| formula | system | theory | remark | result |
|---|---|---|---|---|
| P21/m MoTe2(001) on Pna21 MgGeN2(100) | - | r²SCAN+rVV10 | - | shortest distance across the interface 3.01 Å; interface dipole potential 0.11 eV |
| junction between In0.375Al0.625P0.5Sb0.5 and In0.5625Al0.4375As0.875P0.125 on InP(001) | - | HSE06+SOC | - | conduction band discontinuity ΔEc (positive if higher in In0.5625Al0.4375As0.875P0.125) -0.416 eV; valence band discontinuity ΔEv (positive if higher in In0.375Al0.625P0.5Sb0.5) 0.422 eV; computed Eg(In0.375Al0.625P0.5Sb0.5) 1.397 eV; computed Eg(In0.5625Al0.4375As0.875P0.125) 1.402 eV |
| Si(111) covered by amorphous Si3N4, slab 3 of 3 | - | r²SCAN+rVV10 | not checked against measurements | out-of-plane ε∞ of the film 3.99 |
| In in place of Si at the interface of Ti5Si3(0001) on Si(111) | 0.65×10¹⁴ per cm² | DFT (r2SCAN) | another sort of site lies lower; the contact is strongly strained; an idealized interface; this method failed its lab check | solute segregation energy ΔE_seg referenced to a bulk-like site in Si -1.51 eV; E_seg (relative to bulk Ti5Si3) -1.73 eV |
| junction between Zn0.625Mg0.375O and Zn0.8125Cd0.1875O on Mg0.0625Zn0.9375O(10−10) | - | HSE06+SOC | this method failed a lab check: barrier for holes | valence band discontinuity ΔEv (positive if higher in Zn0.625Mg0.375O) -0.469 eV |
| GaN(000-1)–Yb3Si5 interface | - | r²SCAN with HSE06 band edges | this method failed its lab check | Schottky barrier height for electrons 0.71 eV; Schottky barrier height for holes 2.45 eV |
| TiSi(010)/Si(110) interface with S substituted for Si | 1.59×10¹⁴ per cm² | DFT (r2SCAN) | the contact is strongly strained; an idealized interface; this method failed its lab check | ΔE (substituting for Si in bulk TiSi, relative to the main interface site) 0.95 eV |
| CuAlSe2(101) (I-42d) covered by YOF(0001) (R-3m) | - | r²SCAN+rVV10 | - | separation work 0.64 J/m²; shortest distance across the interface 1.71 Å; interface dipole potential -1.45 eV |
| P21/m ZrS3(001) on Pm-3m RbCaF3(110) | - | r²SCAN+rVV10 | - | separation work 0.30 J/m²; shortest distance across the interface 3.04 Å; interface dipole potential -0.34 eV |
| crystalline ScTiN2 deposited on amorphous Al2O3, with 2 O/nm² at the interface | - | DFT (r2SCAN) | a learned potential made the glass | vacuum work function of the separated metal slab 4.314 eV; unrelaxed Wad 3.130 J/m² |
| crystalline Nb3TiN4 deposited on amorphous HfSiO4, with 2 O/nm² at the interface | - | r²SCAN with HSE06 band edges | a learned potential made the glass; doubtful | Schottky barrier height for holes 3.687 eV |
| Au(111) coating on Ti-ended Ti2AlN(0001) (211 MAX structure) | - | r²SCAN+rVV10 | this method failed its lab check | ideal work of separation (W_sep) 4.64 J/m²; work of adhesion (lesser of the work of separation and twice the metal surface energy) 2.45 J/m²; contact angle θ 0 degrees |